According to HISS, oxygen vacancy in amorphous Ga–Zn–O (Ga:Zn = 2:1) (remark: a learned potential made the glass; not checked against measurements) has a spread (σ) between samples of the ε(+2/0) level, each charge at its own most stable site of 0.25 eV.

At the HSE06 (relaxed in HSE06) level, oxygen vacancy in amorphous In–Zn–O (In:Zn = 1:2) (remark: a learned potential made the glass; not checked against measurements; the RPA puts such levels lower in energy; some of its traps are shallow in r2SCAN, and may ionise in a larger cell) shows a spread (σ) between samples of the ε(+2/0) level, each charge at its own most stable site of 0.15 eV.

At the HISS level, interstitial H in amorphous InGaZnO4 of low density (4.75 g/cm³) (remark: a learned potential made the glass; not checked against measurements) shows an inter-sample SD of the (+1/-1) defect transition level from each charge state's minimum-energy site (non-hydride configurations excluded at q = -1) of 0.11 eV and a spread (σ) between samples of the ε(+1/-1) level, each charge at its own most stable site of 0.13 eV.

At the r²SCAN level, H interstitial in amorphous In$_{2}$O$_{3}$ (remark: a learned potential made the glass; not checked against measurements; the RPA puts such levels lower in energy; some of its traps are shallow in r2SCAN, and may ionise in a larger cell) shows a spread (σ) between samples of the ε(+1/-1) level, each charge at its own most stable site of 0.18 eV.

At the HISS level, hydrogen interstitial defect in amorphous In-Ga-Zn oxide of metal composition In:Ga:Zn = 2:1:3 (remark: a learned potential made the glass; not checked against measurements) shows an inter-sample SD of the (+1/-1) defect transition level from each charge state's minimum-energy site (non-hydride configurations excluded at q = -1) of 0.10 eV.

At the HSE level, interstitial H in amorphous In-Zn oxide (In:Zn = 1:5) (remark: a learned potential made the glass; not checked against measurements; the RPA puts such levels lower in energy; some of its traps are shallow in r2SCAN, and may ionise in a larger cell) shows a spread (σ) between samples of the ε(+1/-1) level, each charge at its own most stable site of 0.24 eV.

According to HSE, hydrogen interstitial defect in amorphous In-Ga-Zn oxide of metal composition In:Ga:Zn = 1:1:4 (remark: a learned potential made the glass; not checked against measurements; the RPA puts such levels lower in energy) has an inter-sample SD of the (+1/-1) defect transition level from each charge state's minimum-energy site (non-hydride configurations excluded at q = -1) of 0.16 eV.

At the DD-PBE0 level, interstitial H in amorphous In-Ga-Zn oxide (In:Ga:Zn = 1:3:2) (remark: a learned potential made the glass; not checked against measurements; some of its traps are shallow in r2SCAN, and may ionise in a larger cell) shows a spread (σ) between samples of the ε(+1/-1) level, each charge at its own most stable site of 0.19 eV.

At the DD-PBE0 level, interstitial H in amorphous In-Zn oxide (In:Zn = 1:3) (remark: a learned potential made the glass; not checked against measurements) shows an inter-sample SD of the (+1/-1) defect transition level from each charge state's minimum-energy site (non-hydride configurations excluded at q = -1) of 0.10 eV.

According to DD-PBE0, V_O in amorphous In-Ga-Zn-O (In:Ga:Zn = 4:1:1 at. ratio) (remark: a learned potential made the glass; not checked against measurements; some of its traps are shallow in r2SCAN, and may ionise in a larger cell) has a spread (σ) between samples of the ε(+2/0) level, each charge at its own most stable site of 0.17 eV.

According to HSE, hydrogen interstitial (H_i) in amorphous In-Zn oxide with In:Zn = 1:1 (remark: a learned potential made the glass; not checked against measurements; the RPA puts such levels lower in energy) has an inter-sample SD of the (+1/-1) defect transition level from each charge state's minimum-energy site (non-hydride configurations excluded at q = -1) of 0.13 eV.

According to HISS, hydrogen interstitial defect in amorphous In-Ga-Zn oxide of metal composition In:Ga:Zn = 5:1:3 (remark: a learned potential made the glass; not checked against measurements) has an inter-sample SD of the (+1/-1) defect transition level from each charge state's minimum-energy site (non-hydride configurations excluded at q = -1) of 0.17 eV.

At the HISS level, hydrogen interstitial defect in amorphous In-Ga-Zn oxide of metal composition In:Ga:Zn = 4:2:3 (remark: a learned potential made the glass; not checked against measurements) shows an inter-sample SD of the (+1/-1) defect transition level from each charge state's minimum-energy site (non-hydride configurations excluded at q = -1) of 0.21 eV.

At the HSE06 (relaxed in HSE06) level, oxygen vacancy in amorphous In–Ga–O (In:Ga = 1:1) (remark: a learned potential made the glass; not checked against measurements; the RPA puts such levels lower in energy) shows a spread (σ) between samples of the ε(+2/0) level, each charge at its own most stable site of 0.11 eV.

According to HSE, oxygen vacancy in amorphous In–Zn–O (In:Zn = 5:1) (remark: a learned potential made the glass; not checked against measurements; the RPA puts such levels lower in energy; some of its traps are shallow in r2SCAN, and may ionise in a larger cell) has a spread (σ) between samples of the ε(+2/0) level, each charge at its own most stable site of 0.14 eV.